Q: What does DFT (r2SCAN) give for cubic HfNi4Au(100) surface (F-43m) (no spin)?
A: The work function φ is 4.90 eV.

Task: estimate the DFT (r2SCAN) result for cubic VMn(110) surface (Pm-3m) (no spin).
Answer: work function φ 4.85 eV